Relaxed structures from a DFT study of interstitial He at the prismatic ⟨a⟩ edge dislocation in Co (P63/mmc)

They can include metastable forms and reference structures, such as a clean host or a free molecule. Learned potentials proposed many of the starting structures, and made any amorphous part.

The host after the guest has left (Co648, net moment 1072.9 μB), relaxed in RPBE with the first 410 atoms held:
648
Lattice="34.2018 0 0 1.196 26.1624 0 0 0 8.156" pbc="T T T"
Co 15.282 1.448 0.001
Co 33.582 1.363 0.001
Co 2.027 1.491 0.001
Co 4.681 1.609 0.001
Co 12.645 1.569 0.001
Co 7.336 1.68 0.001
Co 10.004 1.654 0.001
Co 32.184 3.433 0.001
Co 0.604 3.548 0.001
Co 16.681 3.523 0.001
Co 14.055 3.643 0.001
Co 3.256 3.677 0.001
Co 5.948 3.788 0.001
Co 8.689 3.794 0.001
Co 11.393 3.764 0.001
Co 20.625 5.539 0.001
Co 23.17 5.476 0.001
Co 25.712 5.454 0
Co 28.258 5.478 0
Co 30.814 5.542 0
Co 18.069 5.632 0.001
Co 33.387 5.639 0
Co 15.489 5.74 0.001
Co 1.791 5.756 0
Co 4.462 5.893 0
Co 12.86 5.859 0.001
Co 7.307 5.96 0.001
Co 10.089 5.976 0.001
Co 24.451 7.643 0
Co 26.961 7.641 0
Co 21.945 7.691 0.001
Co 29.471 7.686 0
Co 19.448 7.778 0.001
Co 31.973 7.774 0
Co 16.964 7.889 0.001
Co 34.456 7.896 0.001
Co 14.511 8.026 0.001
Co 2.693 8.055 0.001
Co 12.108 8.194 0.001
Co 5.075 8.252 0.001
Co 7.418 8.374 0.002
Co 9.756 8.363 0.001
Co 25.699 9.824 0
Co 28.177 9.848 0
Co 20.755 9.941 0.001
Co 23.222 9.857 0
Co 30.647 9.928 0
Co 33.101 10.05 0.001
Co 18.301 10.056 0.001
Co 1.332 10.203 0.001
Co 15.864 10.191 0.001
Co 13.442 10.341 0.001
Co 3.75 10.373 0.001
Co 6.172 10.517 0.001
Co 11.025 10.488 0.001
Co 8.597 10.565 0.001
Co 19.579 12.227 0.001
Co 31.811 12.207 0.001
Co 17.148 12.363 0.001
Co 34.24 12.359 0.001
Co 2.466 12.515 0.001
Co 14.72 12.501 0.001
Co 4.905 12.645 0.001
Co 12.286 12.629 0.001
Co 7.365 12.718 0.001
Co 9.833 12.71 0.001
Co 1.202 14.665 0.001
Co 15.973 14.668 0.001
Co 3.648 14.791 0.001
Co 13.531 14.785 0.001
Co 6.114 14.875 0.001
Co 8.594 14.902 0.001
Co 11.071 14.87 0.001
Co 2.369 16.935 0.001
Co 14.794 16.94 0.001
Co 4.845 17.024 0.001
Co 12.322 17.026 0.001
Co 7.337 17.072 0.001
Co 9.833 17.072 0.001
Co 3.535 19.158 0.001
Co 6.054 19.223 0.001
Co 8.577 19.248 0.001
Co 11.097 19.229 0.001
Co 13.61 19.169 0.001
Co 2.163 21.256 0.001
Co 4.732 21.344 0.001
Co 14.95 21.284 0.001
Co 7.291 21.399 0.001
Co 9.845 21.406 0.001
Co 12.396 21.365 0.001
Co 3.377 23.429 0.001
Co 5.975 23.517 0.001
Co 11.141 23.542 0.001
Co 13.726 23.47 0.001
Co 8.561 23.56 0.001
Co 1.986 25.481 0.001
Co 15.089 25.548 0.001
Co 4.62 25.599 0.001
Co 12.473 25.646 0.001
Co 7.243 25.683 0.001
Co 9.857 25.705 0.001
Co 0.731 0.806 2.04
Co 3.376 0.924 2.04
Co 13.939 0.867 2.04
Co 6.025 1.021 2.04
Co 8.662 1.047 2.04
Co 11.309 0.97 2.04
Co 30.901 2.732 2.04
Co 17.96 2.802 2.04
Co 33.513 2.845 2.04
Co 15.352 2.922 2.04
Co 1.942 2.969 2.04
Co 12.724 3.042 2.04
Co 4.597 3.087 2.04
Co 10.064 3.137 2.04
Co 7.308 3.195 2.04
Co 21.884 4.802 2.04
Co 26.988 4.764 2.04
Co 29.547 4.817 2.04
Co 19.329 4.884 2.04
Co 32.116 4.905 2.04
Co 0.498 5.011 2.04
Co 16.766 4.986 2.04
Co 3.113 5.12 2.04
Co 14.178 5.092 2.04
Co 5.794 5.2 2.04
Co 8.76 5.176 2.04
Co 11.54 5.184 2.04
Co 23.183 6.936 2.039
Co 25.704 6.915 2.039
Co 28.227 6.94 2.039
Co 20.671 6.998 2.04
Co 30.746 7.003 2.039
Co 18.172 7.089 2.04
Co 33.251 7.098 2.04
Co 1.523 7.213 2.04
Co 15.695 7.195 2.04
Co 3.937 7.349 2.04
Co 13.263 7.314 2.04
Co 10.896 7.438 2.04
Co 6.281 7.463 2.041
Co 8.582 7.479 2.041
Co 21.96 9.141 2.04
Co 24.448 9.093 2.039
Co 26.944 9.091 2.039
Co 29.437 9.137 2.039
Co 19.489 9.227 2.04
Co 31.914 9.225 2.04
Co 17.037 9.339 2.04
Co 34.367 9.346 2.04
Co 2.593 9.495 2.04
Co 14.605 9.47 2.04
Co 12.192 9.616 2.04
Co 5.001 9.655 2.04
Co 9.791 9.741 2.04
Co 7.399 9.761 2.041
Co 28.169 11.288 2.039
Co 20.752 11.383 2.04
Co 30.635 11.369 2.039
Co 18.31 11.501 2.04
Co 33.081 11.494 2.04
Co 1.31 11.644 2.04
Co 15.879 11.634 2.04
Co 3.734 11.798 2.04
Co 13.454 11.774 2.04
Co 6.161 11.919 2.04
Co 11.028 11.897 2.04
Co 8.596 11.958 2.04
Co 17.136 13.806 2.04
Co 34.246 13.8 2.04
Co 14.705 13.942 2.04
Co 2.472 13.952 2.04
Co 4.911 14.076 2.04
Co 7.362 14.142 2.04
Co 9.819 14.136 2.04
Co 12.267 14.062 2.04
Co 1.183 16.109 2.04
Co 15.982 16.112 2.04
Co 3.635 16.233 2.04
Co 13.528 16.227 2.04
Co 6.105 16.314 2.04
Co 8.584 16.34 2.04
Co 11.061 16.309 2.04
Co 2.308 18.386 2.04
Co 14.834 18.39 2.04
Co 4.811 18.475 2.04
Co 7.321 18.523 2.04
Co 9.83 18.522 2.04
Co 12.336 18.475 2.04
Co 3.465 20.619 2.04
Co 13.654 20.628 2.04
Co 6.022 20.685 2.04
Co 8.568 20.71 2.04
Co 11.11 20.689 2.04
Co 2.094 22.727 2.04
Co 4.695 22.818 2.04
Co 12.416 22.836 2.04
Co 14.999 22.752 2.04
Co 7.276 22.873 2.04
Co 9.846 22.879 2.04
Co 3.33 24.912 2.04
Co 5.953 25.005 2.04
Co 8.555 25.049 2.04
Co 11.148 25.03 2.04
Co 13.756 24.95 2.04
Co 15.282 1.448 4.079
Co 33.582 1.363 4.079
Co 2.027 1.491 4.079
Co 4.681 1.609 4.079
Co 12.645 1.569 4.079
Co 7.336 1.68 4.079
Co 10.004 1.654 4.079
Co 32.184 3.433 4.079
Co 0.604 3.548 4.078
Co 16.681 3.523 4.079
Co 14.055 3.643 4.079
Co 3.256 3.677 4.079
Co 5.948 3.788 4.079
Co 8.689 3.794 4.079
Co 11.393 3.764 4.079
Co 20.625 5.539 4.079
Co 23.17 5.476 4.079
Co 25.712 5.454 4.078
Co 28.258 5.478 4.078
Co 30.814 5.542 4.078
Co 18.069 5.632 4.079
Co 33.387 5.639 4.078
Co 15.489 5.74 4.079
Co 1.791 5.756 4.078
Co 4.462 5.893 4.078
Co 12.86 5.859 4.079
Co 7.307 5.96 4.079
Co 10.089 5.976 4.079
Co 24.451 7.643 4.078
Co 26.961 7.641 4.078
Co 21.945 7.691 4.079
Co 29.471 7.686 4.078
Co 19.448 7.778 4.079
Co 31.973 7.774 4.078
Co 16.964 7.889 4.079
Co 34.456 7.897 4.079
Co 14.511 8.026 4.079
Co 2.693 8.055 4.079
Co 12.108 8.194 4.079
Co 5.075 8.252 4.079
Co 7.418 8.374 4.08
Co 9.756 8.363 4.079
Co 25.699 9.824 4.078
Co 28.177 9.848 4.078
Co 20.755 9.941 4.079
Co 23.222 9.857 4.078
Co 30.647 9.928 4.078
Co 33.101 10.05 4.079
Co 18.301 10.056 4.079
Co 1.332 10.203 4.079
Co 15.864 10.191 4.079
Co 13.442 10.341 4.079
Co 3.75 10.373 4.079
Co 6.172 10.517 4.079
Co 11.025 10.488 4.079
Co 8.597 10.565 4.079
Co 19.579 12.227 4.079
Co 31.811 12.207 4.079
Co 17.148 12.363 4.079
Co 34.24 12.359 4.079
Co 2.466 12.515 4.079
Co 14.72 12.501 4.079
Co 4.905 12.645 4.079
Co 12.286 12.629 4.079
Co 7.365 12.718 4.079
Co 9.833 12.71 4.079
Co 1.202 14.665 4.079
Co 15.973 14.668 4.079
Co 3.648 14.791 4.079
Co 13.531 14.785 4.079
Co 6.114 14.875 4.079
Co 8.594 14.902 4.079
Co 11.071 14.87 4.079
Co 2.369 16.935 4.079
Co 14.794 16.94 4.079
Co 4.845 17.024 4.079
Co 12.322 17.026 4.079
Co 7.337 17.072 4.079
Co 9.833 17.072 4.079
Co 3.535 19.158 4.079
Co 6.054 19.223 4.079
Co 8.577 19.248 4.079
Co 11.097 19.229 4.079
Co 13.61 19.169 4.079
Co 2.163 21.256 4.079
Co 4.732 21.344 4.079
Co 14.95 21.284 4.079
Co 7.291 21.399 4.079
Co 9.845 21.406 4.079
Co 12.396 21.365 4.079
Co 3.377 23.429 4.079
Co 5.975 23.517 4.079
Co 11.141 23.542 4.079
Co 13.726 23.47 4.079
Co 8.561 23.56 4.079
Co 1.986 25.481 4.079
Co 15.089 25.548 4.079
Co 4.62 25.599 4.079
Co 12.473 25.646 4.079
Co 7.243 25.683 4.079
Co 9.857 25.705 4.079
Co 0.731 0.806 6.118
Co 3.376 0.924 6.118
Co 13.939 0.867 6.118
Co 6.025 1.021 6.118
Co 8.662 1.047 6.118
Co 11.309 0.97 6.118
Co 30.901 2.732 6.118
Co 17.96 2.802 6.118
Co 33.513 2.845 6.118
Co 15.352 2.922 6.118
Co 1.942 2.969 6.118
Co 12.724 3.042 6.118
Co 4.597 3.087 6.118
Co 10.064 3.137 6.118
Co 7.308 3.195 6.118
Co 21.884 4.802 6.118
Co 26.988 4.764 6.118
Co 29.547 4.817 6.118
Co 19.329 4.884 6.118
Co 32.116 4.905 6.118
Co 0.498 5.011 6.118
Co 16.766 4.986 6.118
Co 3.113 5.12 6.118
Co 14.178 5.092 6.118
Co 5.794 5.2 6.118
Co 8.76 5.176 6.118
Co 11.54 5.184 6.118
Co 23.183 6.936 6.117
Co 25.704 6.915 6.117
Co 28.227 6.94 6.117
Co 20.671 6.998 6.118
Co 30.746 7.003 6.117
Co 18.172 7.089 6.118
Co 33.251 7.098 6.118
Co 1.523 7.213 6.118
Co 15.695 7.195 6.118
Co 3.937 7.349 6.118
Co 13.263 7.314 6.118
Co 10.896 7.438 6.118
Co 6.281 7.463 6.119
Co 8.582 7.479 6.119
Co 21.96 9.141 6.118
Co 24.448 9.093 6.117
Co 26.944 9.091 6.117
Co 29.437 9.137 6.117
Co 19.489 9.227 6.118
Co 31.914 9.225 6.118
Co 17.037 9.339 6.118
Co 34.367 9.346 6.118
Co 2.593 9.495 6.118
Co 14.605 9.47 6.118
Co 12.192 9.616 6.118
Co 5.001 9.655 6.118
Co 9.791 9.741 6.118
Co 7.399 9.761 6.119
Co 28.169 11.288 6.117
Co 20.752 11.383 6.118
Co 30.635 11.369 6.117
Co 18.31 11.501 6.118
Co 33.081 11.494 6.118
Co 1.31 11.644 6.118
Co 15.879 11.634 6.118
Co 3.734 11.798 6.118
Co 13.454 11.774 6.118
Co 6.161 11.919 6.118
Co 11.028 11.897 6.118
Co 8.596 11.958 6.118
Co 17.136 13.806 6.118
Co 34.246 13.8 6.118
Co 14.705 13.942 6.118
Co 2.472 13.952 6.118
Co 4.911 14.076 6.118
Co 7.362 14.142 6.118
Co 9.819 14.136 6.118
Co 12.267 14.062 6.118
Co 1.183 16.109 6.118
Co 15.982 16.112 6.118
Co 3.635 16.233 6.118
Co 13.528 16.227 6.118
Co 6.105 16.314 6.118
Co 8.584 16.34 6.118
Co 11.061 16.309 6.118
Co 2.308 18.386 6.118
Co 14.834 18.39 6.118
Co 4.811 18.475 6.118
Co 7.321 18.523 6.118
Co 9.83 18.522 6.118
Co 12.336 18.475 6.118
Co 3.465 20.619 6.118
Co 13.654 20.628 6.118
Co 6.022 20.685 6.118
Co 8.568 20.71 6.118
Co 11.11 20.689 6.118
Co 2.094 22.727 6.118
Co 4.695 22.818 6.118
Co 12.416 22.836 6.118
Co 14.999 22.752 6.118
Co 7.276 22.873 6.118
Co 9.846 22.879 6.118
Co 3.33 24.912 6.118
Co 5.953 25.005 6.118
Co 8.555 25.049 6.118
Co 11.148 25.03 6.118
Co 13.756 24.95 6.118
Co 23.13 1.136 0
Co 25.723 1.114 0
Co 20.522 1.217 0
Co 28.325 1.157 0
Co 30.947 1.248 0.001
Co 17.907 1.325 0.001
Co 21.863 3.33 0.001
Co 24.433 3.286 0
Co 27.002 3.29 0.001
Co 29.583 3.343 0.001
Co 19.28 3.416 0.001
Co 24.464 12.03 0
Co 26.921 12.021 0
Co 22.016 12.106 0.001
Co 29.372 12.085 0
Co 23.255 14.271 0
Co 20.83 14.396 0
Co 30.55 14.362 -0.001
Co 18.404 14.535 0.001
Co 32.974 14.516 0
Co 22.092 16.554 0
Co 19.679 16.699 0
Co 31.691 16.664 -0.001
Co 17.246 16.83 0.001
Co 34.118 16.813 0
Co 23.39 18.729 -0.001
Co 21.02 18.855 0
Co 32.76 18.947 0
Co 18.587 18.973 0
Co 1.031 19.063 0.001
Co 16.109 19.08 0.001
Co 22.735 20.982 -0.001
Co 31.164 21.04 0
Co 20.099 21.076 0
Co 33.78 21.149 0
Co 17.513 21.183 0.001
Co 21.553 23.127 0
Co 29.68 23.075 -0.001
Co 18.925 23.247 0
Co 32.335 23.192 0
Co 34.966 23.316 0.001
Co 16.318 23.367 0.001
Co 25.616 25.116 -0.001
Co 28.252 25.141 -0.001
Co 22.969 25.196 0
Co 30.901 25.237 0
Co 20.338 25.302 0
Co 17.711 25.426 0.001
Co 33.546 25.355 0.001
Co 21.805 0.52 2.039
Co 24.421 0.459 2.039
Co 27.035 0.478 2.039
Co 19.189 0.621 2.039
Co 29.657 0.562 2.039
Co 16.567 0.744 2.04
Co 32.291 0.679 2.04
Co 23.138 2.623 2.039
Co 25.718 2.603 2.039
Co 28.303 2.644 2.04
Co 20.552 2.698 2.04
Co 24.435 4.758 2.039
Co 23.212 11.297 2.039
Co 25.688 11.263 2.039
Co 26.917 13.445 2.038
Co 21.997 13.54 2.039
Co 24.45 13.456 2.039
Co 29.377 13.516 2.038
Co 31.818 13.645 2.039
Co 19.564 13.668 2.04
Co 25.686 15.601 2.037
Co 28.111 15.645 2.037
Co 23.259 15.681 2.039
Co 20.842 15.829 2.039
Co 30.533 15.786 2.038
Co 18.419 15.979 2.04
Co 32.951 15.956 2.039
Co 24.53 17.806 2.037
Co 26.867 17.791 2.037
Co 29.21 17.906 2.037
Co 22.177 17.977 2.038
Co 19.772 18.144 2.039
Co 31.59 18.103 2.038
Co 17.318 18.28 2.04
Co 34.028 18.263 2.039
Co 24.181 20.192 2.037
Co 26.966 20.206 2.038
Co 21.415 20.31 2.038
Co 29.813 20.266 2.038
Co 18.788 20.429 2.039
Co 32.487 20.404 2.039
Co 16.21 20.537 2.04
Co 35.093 20.522 2.04
Co 22.882 22.404 2.038
Co 25.585 22.37 2.038
Co 28.328 22.375 2.038
Co 20.221 22.526 2.039
Co 31.021 22.483 2.039
Co 17.597 22.646 2.039
Co 33.674 22.613 2.04
Co 24.272 24.512 2.038
Co 26.941 24.482 2.038
Co 21.631 24.599 2.039
Co 29.597 24.553 2.039
Co 18.995 24.722 2.039
Co 32.25 24.67 2.039
Co 16.37 24.844 2.04
Co 34.897 24.797 2.04
Co 23.131 1.136 4.078
Co 25.723 1.114 4.078
Co 20.522 1.218 4.078
Co 28.325 1.156 4.078
Co 30.947 1.248 4.079
Co 17.907 1.325 4.079
Co 21.863 3.33 4.079
Co 24.433 3.286 4.078
Co 27.002 3.29 4.079
Co 29.583 3.343 4.079
Co 19.279 3.416 4.079
Co 24.464 12.03 4.078
Co 26.92 12.021 4.078
Co 22.016 12.106 4.079
Co 29.372 12.085 4.078
Co 25.688 14.208 4.077
Co 28.122 14.244 4.077
Co 23.255 14.271 4.078
Co 20.83 14.396 4.079
Co 30.55 14.362 4.077
Co 18.404 14.535 4.079
Co 32.974 14.516 4.079
Co 24.494 16.427 4.077
Co 26.886 16.403 4.076
Co 29.283 16.505 4.076
Co 22.092 16.554 4.078
Co 19.679 16.699 4.078
Co 31.691 16.664 4.077
Co 17.246 16.83 4.079
Co 34.118 16.813 4.079
Co 23.39 18.73 4.077
Co 25.705 18.687 4.076
Co 28.006 18.7 4.075
Co 30.348 18.811 4.077
Co 21.021 18.855 4.078
Co 32.76 18.947 4.078
Co 18.587 18.973 4.079
Co 1.031 19.063 4.079
Co 16.109 19.08 4.079
Co 22.734 20.983 4.077
Co 25.503 20.987 4.076
Co 28.485 20.964 4.077
Co 31.166 21.041 4.078
Co 20.098 21.076 4.078
Co 33.781 21.149 4.078
Co 17.513 21.183 4.079
Co 24.211 23.031 4.077
Co 26.966 22.964 4.077
Co 21.552 23.127 4.078
Co 29.68 23.075 4.077
Co 18.924 23.247 4.078
Co 32.335 23.192 4.078
Co 34.966 23.316 4.079
Co 16.318 23.367 4.079
Co 25.616 25.117 4.077
Co 28.252 25.14 4.077
Co 22.968 25.198 4.078
Co 30.901 25.237 4.078
Co 20.338 25.302 4.078
Co 17.711 25.426 4.079
Co 33.546 25.355 4.079
Co 21.805 0.52 6.117
Co 24.421 0.459 6.117
Co 27.035 0.478 6.117
Co 19.189 0.621 6.117
Co 29.657 0.562 6.117
Co 16.567 0.744 6.118
Co 32.291 0.679 6.118
Co 23.138 2.623 6.117
Co 25.718 2.603 6.117
Co 28.303 2.644 6.117
Co 20.552 2.698 6.118
Co 24.435 4.758 6.117
Co 23.212 11.297 6.117
Co 25.688 11.263 6.117
Co 26.917 13.445 6.116
Co 21.997 13.54 6.117
Co 24.45 13.456 6.117
Co 29.377 13.516 6.116
Co 31.818 13.645 6.117
Co 19.564 13.668 6.118
Co 25.686 15.601 6.116
Co 28.111 15.645 6.115
Co 23.259 15.681 6.116
Co 20.842 15.829 6.117
Co 30.534 15.786 6.116
Co 18.419 15.979 6.117
Co 32.951 15.956 6.117
Co 24.53 17.806 6.115
Co 26.867 17.791 6.114
Co 29.211 17.906 6.115
Co 22.176 17.977 6.117
Co 19.772 18.144 6.117
Co 31.59 18.103 6.117
Co 17.318 18.28 6.117
Co 34.028 18.263 6.117
Co 24.181 20.192 6.116
Co 26.966 20.206 6.114
Co 21.415 20.31 6.117
Co 29.812 20.266 6.116
Co 18.788 20.429 6.117
Co 32.487 20.404 6.117
Co 16.21 20.537 6.118
Co 35.093 20.522 6.118
Co 22.882 22.404 6.116
Co 25.586 22.369 6.116
Co 28.328 22.374 6.116
Co 20.221 22.526 6.117
Co 31.021 22.483 6.117
Co 17.597 22.646 6.117
Co 33.674 22.613 6.117
Co 24.273 24.512 6.116
Co 26.94 24.482 6.116
Co 21.631 24.599 6.117
Co 29.596 24.552 6.116
Co 18.995 24.722 6.117
Co 32.25 24.67 6.117
Co 16.37 24.844 6.118
Co 34.897 24.797 6.118
Co 25.688 14.207 8.155
Co 28.122 14.244 8.155
Co 24.494 16.427 8.155
Co 26.885 16.405 8.154
Co 29.283 16.505 8.154
Co 25.704 18.685 8.153
Co 28.004 18.699 8.153
Co 30.347 18.81 8.155
Co 25.516 20.987 8.155
Co 28.482 20.964 8.155
Co 24.212 23.026 8.155
Co 26.968 22.967 8.155

The defect in the perfect supercell (Co256He, net moment 423.5 μB), relaxed in RPBE with the first 40 atoms held:
257
Lattice="20.1267 0 0 10.0633 17.4302 0 0 0 8.156" pbc="T T T"
Co 11.321 3.631 0
Co 11.321 7.989 0
Co 7.548 10.168 0
Co 15.095 10.168 0
Co 18.869 12.346 0
Co 21.385 12.346 0
Co 23.9 12.346 0
Co 20.127 14.525 0
Co 22.643 14.525 0
Co 21.385 16.704 0
Co 11.321 0.726 2.039
Co 11.321 5.084 2.039
Co 10.063 7.263 2.039
Co 12.579 7.263 2.039
Co 8.805 9.441 2.039
Co 11.321 9.441 2.039
Co 13.837 9.441 2.039
Co 17.611 11.62 2.039
Co 25.158 11.62 2.039
Co 21.385 13.799 2.039
Co 11.321 3.631 4.078
Co 11.321 7.989 4.078
Co 7.548 10.168 4.078
Co 15.095 10.168 4.078
Co 18.869 12.346 4.078
Co 21.385 12.346 4.078
Co 23.9 12.346 4.078
Co 20.127 14.525 4.078
Co 22.643 14.525 4.078
Co 21.385 16.704 4.078
Co 11.321 0.726 6.117
Co 11.321 5.084 6.117
Co 10.063 7.263 6.117
Co 12.579 7.263 6.117
Co 8.805 9.441 6.117
Co 11.321 9.441 6.117
Co 13.837 9.441 6.117
Co 17.611 11.62 6.117
Co 25.158 11.62 6.117
Co 21.385 13.799 6.117
Co 2.526 1.449 0.004
Co 20.121 1.449 0.005
Co 7.558 1.455 -0.001
Co 10.068 1.454 0
Co 12.579 1.455 0
Co 15.088 1.455 -0.001
Co 3.788 3.639 0.007
Co 6.297 3.635 0.003
Co 8.81 3.634 0
Co 13.835 3.635 0
Co 16.349 3.635 0.003
Co 18.859 3.639 0.008
Co 21.387 3.642 0.004
Co 5.038 5.815 0.003
Co 7.553 5.813 0.001
Co 10.067 5.812 0
Co 12.58 5.812 0
Co 15.094 5.813 0.001
Co 17.608 5.815 0.003
Co 6.295 7.991 0
Co 8.808 7.991 0
Co 13.837 7.99 0
Co 16.351 7.992 0
Co 21.386 7.996 0
Co 23.908 7.997 -0.001
Co 10.066 10.167 0
Co 12.581 10.167 0
Co 17.61 10.17 0
Co 20.127 10.171 0
Co 22.645 10.171 0
Co 25.162 10.171 0
Co 8.808 12.344 0
Co 11.323 12.344 0.001
Co 13.839 12.344 0
Co 16.355 12.344 0
Co 26.418 12.345 0
Co 10.064 14.52 0.003
Co 12.582 14.521 0.003
Co 15.1 14.518 -0.001
Co 17.614 14.523 0
Co 25.157 14.523 0
Co 27.673 14.518 -0.001
Co 11.323 16.692 0.008
Co 16.361 16.701 0
Co 18.873 16.704 0
Co 23.898 16.704 0
Co 26.412 16.701 0.001
Co 1.257 0.715 2.038
Co 3.808 0.705 2.005
Co 6.308 0.719 2.035
Co 8.813 0.722 2.038
Co 13.826 0.722 2.038
Co 16.331 0.719 2.035
Co 18.831 0.704 2.005
Co 2.523 2.909 2.037
Co 5.036 2.9 2.045
Co 7.551 2.903 2.04
Co 10.063 2.904 2.039
Co 12.575 2.905 2.039
Co 15.088 2.903 2.04
Co 17.602 2.9 2.045
Co 20.116 2.91 2.038
Co 3.772 5.09 2.045
Co 6.289 5.083 2.039
Co 8.805 5.084 2.039
Co 13.834 5.083 2.039
Co 16.35 5.083 2.039
Co 18.867 5.09 2.045
Co 21.383 5.125 2.005
Co 5.032 7.266 2.04
Co 7.547 7.263 2.039
Co 15.093 7.262 2.039
Co 17.607 7.266 2.04
Co 20.121 7.281 2.034
Co 22.645 7.282 2.035
Co 6.289 9.441 2.039
Co 16.351 9.442 2.039
Co 18.865 9.45 2.038
Co 23.9 9.45 2.038
Co 21.383 9.451 2.037
Co 7.545 11.617 2.039
Co 10.062 11.618 2.039
Co 12.578 11.618 2.039
Co 15.095 11.618 2.039
Co 20.125 11.623 2.038
Co 22.64 11.623 2.038
Co 8.8 13.794 2.04
Co 11.319 13.796 2.039
Co 13.839 13.794 2.04
Co 16.359 13.792 2.038
Co 18.871 13.796 2.038
Co 23.895 13.796 2.038
Co 26.407 13.792 2.038
Co 10.055 15.973 2.045
Co 12.584 15.973 2.045
Co 15.108 15.963 2.035
Co 17.619 15.971 2.038
Co 20.128 15.974 2.038
Co 22.637 15.975 2.038
Co 25.146 15.971 2.038
Co 27.657 15.963 2.035
Co 2.719 1.341 4.022
Co 19.926 1.337 4.022
Co 21.389 3.863 4.021
Co 5.093 1.448 4.08
Co 17.553 1.448 4.081
Co 7.574 1.454 4.078
Co 10.07 1.454 4.078
Co 12.576 1.455 4.078
Co 15.072 1.454 4.078
Co 3.789 3.64 4.083
Co 6.303 3.638 4.079
Co 8.813 3.636 4.078
Co 13.832 3.636 4.078
Co 16.343 3.638 4.079
Co 18.858 3.638 4.083
Co 5.044 5.818 4.078
Co 7.555 5.815 4.078
Co 10.067 5.813 4.078
Co 12.579 5.813 4.078
Co 15.091 5.814 4.078
Co 17.603 5.817 4.078
Co 20.104 5.863 4.08
Co 22.669 5.865 4.08
Co 6.298 7.994 4.078
Co 8.809 7.991 4.078
Co 13.836 7.991 4.078
Co 16.348 7.994 4.078
Co 18.858 8.01 4.078
Co 21.387 8.012 4.076
Co 23.915 8.011 4.078
Co 10.066 10.166 4.078
Co 12.58 10.166 4.078
Co 17.609 10.172 4.078
Co 20.126 10.176 4.078
Co 22.646 10.176 4.078
Co 25.163 10.173 4.078
Co 8.807 12.339 4.078
Co 11.323 12.341 4.078
Co 13.839 12.34 4.078
Co 16.356 12.342 4.078
Co 26.416 12.343 4.078
Co 10.064 14.514 4.079
Co 12.582 14.514 4.079
Co 15.108 14.505 4.078
Co 17.618 14.52 4.078
Co 25.154 14.52 4.078
Co 27.664 14.505 4.078
Co 11.322 16.692 4.083
Co 13.872 16.657 4.08
Co 16.374 16.694 4.076
Co 18.878 16.702 4.078
Co 23.894 16.702 4.078
Co 26.398 16.693 4.077
Co 28.899 16.656 4.081
He 21.38 2.176 4.392
Co 3.792 0.714 6.137
Co 6.305 0.718 6.118
Co 8.812 0.722 6.118
Co 13.827 0.722 6.118
Co 16.334 0.718 6.118
Co 18.846 0.713 6.138
Co 5.044 2.901 6.116
Co 7.553 2.903 6.117
Co 10.063 2.904 6.117
Co 12.575 2.905 6.118
Co 15.086 2.903 6.117
Co 17.594 2.902 6.116
Co 3.777 5.096 6.116
Co 6.291 5.085 6.119
Co 8.806 5.084 6.117
Co 13.834 5.084 6.117
Co 16.348 5.085 6.119
Co 18.862 5.096 6.116
Co 21.383 5.106 6.137
Co 5.033 7.268 6.117
Co 7.548 7.263 6.117
Co 15.092 7.263 6.117
Co 17.606 7.268 6.117
Co 20.123 7.279 6.118
Co 22.643 7.28 6.118
Co 6.289 9.442 6.117
Co 16.351 9.442 6.117
Co 18.866 9.449 6.118
Co 23.9 9.45 6.118
Co 21.383 9.45 6.118
Co 7.545 11.617 6.118
Co 10.062 11.617 6.118
Co 12.578 11.617 6.118
Co 15.095 11.618 6.118
Co 20.125 11.623 6.117
Co 22.64 11.623 6.117
Co 8.8 13.792 6.118
Co 11.319 13.794 6.119
Co 13.839 13.792 6.117
Co 16.358 13.792 6.118
Co 18.871 13.796 6.117
Co 23.895 13.796 6.118
Co 26.408 13.792 6.118
Co 10.052 15.965 6.116
Co 12.586 15.966 6.116
Co 15.107 15.966 6.118
Co 17.618 15.971 6.118
Co 20.128 15.974 6.117
Co 22.637 15.975 6.117
Co 25.147 15.971 6.118
Co 27.658 15.966 6.118
Co 1.256 0.679 6.17
Co 2.554 2.927 6.17
Co 20.085 2.927 6.17
Co 5.05 1.455 8.15
Co 17.597 1.455 8.151
Co 20.119 5.824 8.15
Co 22.654 5.824 8.15
Co 18.865 7.997 8.155
Co 13.845 16.691 8.15
Co 28.927 16.691 8.151
